Calculated properties

- intermetallic Co3NiFe4 (space group Im-3m): PBEsol lowest zone-centre optic mode frequency (negative when imaginary) -58.12 cm^-1